Calculated properties

| Formula | Space group | Theory | Remark | Result | experimental value |
|---|---|---|---|---|---|
| monoclinic Al2Cs2P2S | C2/m, no. 12 | r2SCAN | - | mean atomic volume 28.0 Å³/atom | - |
| V4WRu | Cmmm | HSE06 | - | enthalpy of formation -0.31 eV per atom | - |
| monoclinic AlPt | C2/m, no. 12 | r2SCAN | - | DOS near E_F (about ±0.2 eV) 0.177 states/eV per atom; avg. Fermi velocity v_F 8.069 10⁵ m/s; orientationally averaged unscreened plasma frequency 4.972 eV; ρ × λ (directional average) 18.96 10⁻¹⁶ Ω m²; ΔE relative to P213 75.37 meV/atom | - |
| RbKNb2O6 | R3m | r²SCAN+D3(BJ)-ATM | doubtful | directional harmonic mean hole mass ⟨1/m_h*⟩⁻¹ 1.693 m_e | - |
| PdBr4 | I41md | HSE06 | doubtful: it relaxed to a cell whose proportions differ from the given one's by over 8% | calculated electronic band gap 0.24 eV | - |
| Heusler AlCo2Ti | - | PBEsol | - | lattice constant a 5.758 Å; ρ_calc 6.704 g/cm³; mean distance to the closest neighbouring atom 2.493 Å | a = 5.848 Å (298 K) |
| tetragonal ordered Ba0.5Ca0.5Y2 | P4/mmm, no. 123 | WC | - | lowest optical phonon frequency at Γ (imaginary shown as negative) 40.26 cm^-1 | - |
| tetragonal TaSi | I41/amd, no. 141 | HSE06 | doubtful: it includes the strain energy of another functional's geometry | enthalpy of formation -0.21 eV per atom | - |